Formula & Symmetry & System & Functional & Vibrational energy ħω of S in the fixed host (lowest of three modes) [meV] & Vibrational energy ħω of S in the fixed host (middle of three modes) [meV] & Vibrational energy ħω of S in the fixed host (highest of three modes) [meV] \\
\hline
orthorhombic Ni2 Si1 & Pnma & interstitial S atom, another low site, S next to 4 Ni and 2 Si, host Si displaced off the lattice sites, 1.04 Å from the nearest ideal Si site & DFT-r2SCAN & 40 & 50 & 57 \\